## Ga4Al2P5Sb (P1), neutral P vacancy (site 4 of 5), 24-atom cell, from the pure elements
PW91 results
remark: doubtful: it includes the strain energy of another functional's geometry
ΔEf: 2.56 eV

## MgSb2O6 (P42/mnm), neutral Mg vacancy, 36-atom cell, from the pure elements
PBEsol results
ΔEf: 9.94 eV

## rock salt titanium nitride (Fm-3m, cubic), neutral nitrogen-site vacancy, 32-atom cell, N-rich
PET-OMat-S (machine-learned potential) results
ΔEf: 2.72 eV

## TiSn3S7Se (Cm), neutral S interstitial, 24-atom cell, from the pure elements
r2SCAN results
ΔEf: 0.77 eV

## SnSb2S2Te2 (R3m, rhombohedral), neutral tin-site vacancy, 28-atom cell, from the pure elements
PET-MAD-S 1.6 (machine-learned potential) results
remark: doubtful: it includes the strain energy of another functional's geometry
ΔEf: 1.42 eV

## tungsten molybdenum sulfide (WMo3S8) (Pmm2, orthorhombic), neutral tungsten antisite on the molybdenum site (site 2 of 3), 24-atom cell, from the pure elements
vdW-DF-cx results
remark: doubtful: it includes the strain energy of another functional's geometry
ΔEf: 0.24 eV

## CdPb2S2Se (P-3m1, trigonal), neutral sulfur-site vacancy, 24-atom cell, from the pure elements
MACE-MPA-0 (machine-learned potential) results
ΔEf: 1.60 eV

## Hf2Nb3WN6 (P3m1), neutral W-on-Hf antisite (site 1 of 2), 48-atom cell, from the pure elements
PBE results
ΔEf: 2.70 eV

## Y-Ni-Al compound YNiAl (P-62m, hexagonal), neutral nickel antisite on the aluminum site, 27-atom cell, from the pure elements
LDA results
remark: doubtful: it includes the strain energy of another functional's geometry
ΔEf: 1.02 eV

## TaN (P-62m), neutral Ta vacancy (3-fold site), 36-atom cell, Ta-rich
PBEsol results
ΔEf: 4.60 eV

## CuPt-ordered AlGaAs2, neutral arsenic-site vacancy (next to 1 Al and 3 Ga), 28-atom cell, from the pure elements
PET-MAD-S 1.6 (machine-learned potential) results
ΔEf: 3.92 eV

## FePd (iron palladium) (R-3m, rhombohedral), neutral iron-site vacancy, 32-atom cell, Fe-rich
SevenNet-l3i5 (machine-learned potential) results
ΔEf: 0.90 eV

## BN (boron nitride) (Cmc21, orthorhombic), neutral native boron interstitial, under +1% of biaxial strain in the (11-20) plane, 32-atom cell, N-rich
rSCAN results
remark: doubtful: it includes the strain energy of another functional's geometry
ΔEf: 14.12 eV

## strontium lead titanium oxide (SrPbTi2O6) (Amm2, orthorhombic), neutral oxygen-site vacancy (site 2 of 4), 30-atom cell, from the pure elements
optB86b-vdW results
remark: doubtful: it includes the strain energy of another functional's geometry
ΔEf: 5.15 eV

## Si11C (Cm), neutral Si vacancy (site 2 of 11), 36-atom cell, Si-rich
SevenNet-0 (machine-learned potential) results
ΔEf: 1.47 eV

## Hf2Zr2CN3 (R-3m), neutral C vacancy, 32-atom cell, from the pure elements
PET-MAD-S 1.6 (machine-learned potential) results
ΔEf: 1.92 eV

## MgCd2S2Se (Cm), neutral Mg vacancy, under -2.4% of biaxial strain in the (11-20) plane (on the ordered crystal's own axes), 24-atom cell, from the pure elements
PET-OMat-S (machine-learned potential) results
ΔEf: 5.14 eV

## rock salt lanthanum arsenide, neutral lanthanum-site vacancy, 32-atom cell, La-rich
PBE results
ΔEf: 6.46 eV

## lanthanum yttrium tantalum oxide (LaYTa2O8) (P2, monoclinic), neutral native oxygen interstitial, 24-atom cell, from the pure elements
PBEsol results
ΔEf: 1.18 eV

## Sn3Ge5 (P3m1), neutral Sn vacancy (site 3 of 3), 32-atom cell, Sn-rich
r2SCAN results
remark: doubtful: it includes the strain energy of another functional's geometry
ΔEf: 2.63 eV

## SnGeBi4Se4Te4, neutral selenium-site vacancy (site 1 of 4) in a sheet, 28-atom cell, from the pure elements
PBEsol results
ΔEf: 1.66 eV

## hafnium titanium selenide (Hf3TiSe8), neutral titanium antisite on the hafnium site in a sheet, 36-atom cell, from the pure elements
PET-OMat-S (machine-learned potential) results
ΔEf: 0.78 eV

## K2SbNbO6 (Pm), neutral O vacancy (site 3 of 5), 30-atom cell, from the pure elements
SevenNet-0 (machine-learned potential) results
ΔEf: 3.50 eV

## niobium tungsten selenide (NbWSe4) (P-6m2, hexagonal), neutral selenium-site vacancy (next to 3 W), 24-atom cell, from the pure elements
MACE-MPA-0 (machine-learned potential) results
remark: doubtful: it includes the strain energy of another functional's geometry
ΔEf: 2.88 eV